Compound; System; Functional; Remark; W 4f7/2 binding energy (referenced to the Fermi level, calibrated to one measured line) [eV]; W 4f7/2 chemical shift referenced to the substrate's own W 4f7/2 line [eV]
O(2×1)/W(110) with threefold-hollow adsorption at θ_O = 0.5; "surface W atom (bonded to O and 10 W, and to 2 O of the adsorbate; 1.1 Å below the adsorbate-free surface's top heavy atom) beside reacted RuO4 (split into O2Ru (on W) and 2 × O (on W)), θ = 0.88 nm⁻²"; PBEsol ΔSCF on r²SCAN+rVV10 geometries; "its lab check passed, but had no case like this; other products may be lower"; 31.90; 0.50